Calculated properties

According to rev-vdW-DF2, the reaction Ru(CH₂CHCH₂)* + O* → Ru(CH₂CCH₂)* + OH* on the Ru(0001) surface has a C-H distance in the transition state (breaking bond) of 1.40 Å, a H-O distance in the transition state (forming bond) of 1.26 Å, a magnitude of the transition state's imaginary frequency (rigid slab) of 1479 cm-1, a net Bader charge on the adsorbate in the transition state of -0.92 e and a zero-point correction to the forward barrier of -0.22 eV.

According to rev-vdW-DF2, the reaction cyclo[CH2CH2CH2CHCH]* → cyclo[CH2CH2CHCHCH]* + H* on Ir(211) has a C-H distance in the transition state (breaking bond) of 1.47 Å, a magnitude of the transition state's imaginary frequency (rigid slab) of 727 cm-1, a net Bader charge on the adsorbate in the transition state of 0.03 e and a zero-point correction to the forward barrier of -0.10 eV.